Simulation summary

## 3R-niobium diselenide [R3m], 2D form, 3 layers
PBE+D3(BJ) results
mean nearest-neighbour (NN) spacing: 2.593 Å
z_max − z_min of the atomic positions: 15.85 Å
mean interlayer distance: 6.238 Å

## In₈Se₅S₃ [Pm], neutral S on the Se site (site 1 of 5), 32-atom cell, from the pure elements
optB88-vdW results
remark: doubtful: it includes the strain energy of another functional's geometry
defect formation energy: -0.31 eV

## LuYO₃ (lutetium yttrium oxide) [P3m1]
HSE06@PBE results
calculated minimum direct energy gap: 6.268 eV

## OsRuAl4 [C2/m]
LAK results
calculated maximum bandgap in the neighbourhood of the Fermi energy: 0.341 eV
calculated HOMO-LUMO gap: 0.341 eV

## ScIn₂GaN₄ (scandium indium gallium nitride) [R3̄m], (112̄0) surface, 4.8 Å film
DFT-LDA results
remark: doubtful: it includes the strain energy of another functional's geometry
γ_surf: 2.21 J m⁻²

## ZrPtSb₂Br₂ [Pm], 2D form, 1 layer
rVV10 results
remark: doubtful: the cells may differ in a second way, such as a distortion that only some of them made, so their differences needn't come from the stated change
density of states within about 0.2 eV of the Fermi energy: 0.576 states/eV per atom

## Ni-Al compound Ni₃Al₄ [C2/m], (001) surface, 13.7 Å film
GGA-PBEsol results
density of states within about 0.2 eV of the Fermi energy: 0.544 states/eV per atom

## Cd₃SSeTe(010) surface [Imm2], 8.8 Å film
GGA-PBE results
mean nearest-neighbour (NN) spacing: 2.611 Å
geometric slab thickness excluding atomic radii: 7.199 Å
minimum nearest-neighbour distance: 2.502 Å

## Li4Zn4AsP3 [P-43m]
GGA-PBEsol results
aggregate compressional wave velocity V_P: 5.833 km/s
polycrystalline transverse sound velocity: 3.594 km/s
θ_D from the mean sound velocity: 472.0 K

## Mg-In compound MgIn₃ [Pm3̄m], (111) surface, 10.7 Å film
GGA-PBE results
WF: 3.84 eV

## PbSiC₂(112̄0) surface [P3m1], 3.4 Å film
PW91 results
CBM depth below vacuum: 4.27 eV

## chromatite (calcium chromate)
GGA-PBE results
unit-cell edge length a: 7.334 Å
c lattice constant: 6.304 Å
experiment: a = 7.242, c = 6.29 Å (chromatite)

## B3N2P [P3m1], O substituting for N (site 1 of 2), 12.5% O
DFT-LDA results
density of states within about 0.4 eV of the Fermi energy: 0.062 states/eV per atom

## LaRuSi (lanthanum ruthenium silicide) [P4/nmm], substitutional Sb on the Si site, 1 in 8
TPSS results
density of states within about 0.4 eV of the Fermi energy: 0.664 states/eV per atom

## ZrTa₂C₃ (zirconium tantalum carbide) [P3̄m1], neutral Ta-site vacancy, 24-atom cell, from the pure elements
DFT-LDA results
remark: doubtful: it includes the strain energy of another functional's geometry
defect formation energy: 6.48 eV

## MnAs2O6 [P-31m], neutral As vacancy, 27-atom cell
GGA-PBE results
net spin magnetization integrated over the cell: 10 Bohr magnetons
largest local spin magnetic moment μ_spin: 2.567 Bohr magnetons